DFT results

* Co₂IrPt(10-10) (R-3m), 7.6 Å slab: PBEsol magnetization M 1.04 μB/atom
* IrNiV₆ (Pm-3), Cu atom occupying an Ir lattice site, 1/4 substitution: r²SCAN lattice parameter a 4.691 angstrom, ⟨d⟩ from the doped site to its 12 NNs 2.619 angstrom, relative change in volume per atom -0.609 %
* Sc3Mn2IrGe3 (Amm2): r²SCAN atomic volume 17.0 A^3/atom
* B₂Ba₂CaS₆ (C2/m): PET-OMAD-S (machine-learned potential) GH 18.91 GPa, modulus of elasticity (Hill average) 49.13 GPa, VRH Poisson's ratio 0.299, vL (polycrystal) 4.381 km s⁻¹, vt (polycrystal) 2.345 km s⁻¹, Debye temperature from elastic wave velocities 273.4 K
* monoclinic CaGe₂O₅, S atom occupying an O lattice site (site 1 of 3), 1/20 substitution: HSE06 lattice parameter a 6.594 angstrom, lattice parameter b 8.894 angstrom, length of lattice vector c 7.181 angstrom, ⟨d⟩ from the doped site to its 2 NNs 2.221 angstrom, relative change in volume per atom 4.522 %
* Ba₄SeTe₃ (Pmmm), neutral missing Ba atom (site 3 of 3), 32-atom cell, μi = μi(pure element): HSE06 (remark: doubtful: it includes the strain energy of another functional's geometry) defect formation enthalpy ΔHf 7.03 eV
* Bi₂Ca₃Pd₄(110) (C2/m), 8.4 Å slab: r²SCAN mean nearest-neighbour distance 2.796 angstrom, film thickness measured between the outermost atomic centers 7.089 angstrom, shortest nearest-neighbor distance 2.699 angstrom
* Cu4Al (P213), Pb substituting for Al, 1 in 8: HSE03 mean density of states in a window of roughly ±0.4 eV centred on EF 0.194 states/eV per atom
* Co₄GaInY₄ (P4/m): HISS (remark: doubtful: it relaxed to a cell whose proportions differ from the given one's by over 8%) calculated energy gap 0.00 eV
* orthorhombic PtSi (Pnma), Zr atom occupying a Pt lattice site, 1/16 substitution: r²SCAN substitution energy E_sub 0.81 eV
* GaNiZr (P-62m), Hf atom occupying a Zr lattice site, 1/9 substitution: r2SCAN+SOC (remark: doubtful: it includes the strain energy of another functional's geometry) substitution energy E_sub 0.07 eV
* LiO₆Si₂V(001) (C2/c), 9.9 Å slab: SevenNet-0 (machine-learned potential) surface energy 1.09 J/m²
* Al₃Cu₂Hf₂NiSc (Amm2): r²SCAN mean density of states in a window of roughly ±0.4 eV centred on EF 0.547 states/eV per atom
* Ni4Cu3Zn (I4/mmm), Ga substituting for Zn, 1 in 4: PBEsol substitution energy E_sub -0.90 eV
* AlAu₄Pd(010) (Amm2), 6.0 Å slab: r²SCAN (remark: doubtful) mean density of states in a window of roughly ±0.2 eV centred on EF 0.256 states/eV per atom
* V5Cr3 (P4/mmm), (110) surface, 10.2 Å film: PBEsol WF 4.86 eV